Simulation summary

Compound & Case & Theory & Remark & Share of the conduction band edge on Nb [%] & Spin splitting of the conduction band edge (minority minus majority) [eV] \\
\hline
2H-WSe$_{2}$ (space group P63/mmc) doped with 2.0×10²¹ cm⁻³ niobium occupying 12.5% of the tungsten sites & bulk layered compound, periodic impurities in the neutral charge state, lattice vectors from r2SCAN+rVV10 before doping, SOC off & LAK on r²SCAN+rVV10 geometries & not checked against measurements & 3.1 & 0.014 \\
bulk SnO$_{2}$ (P42/mnm) in which Nb substitutes for 6.25 mol% of the Sn (dopant density 1.7×10²¹ cm⁻³) & periodic dopants in charge state q = 0, undoped lattice parameters from r2SCAN, w/o SOC & r²SCAN & not checked against measurements; dopant states pin the Fermi level, so the carrier count is an estimate & 1.8 & 0.023 \\